Mg₅Pt₆Al (Immm, No. 71), gold atom occupying a platinum lattice site (13-fold site), 1-in-12 replacement by HISS → mean density of states in a window of roughly ±0.4 eV centred on E_F 0.162 states/eV per atom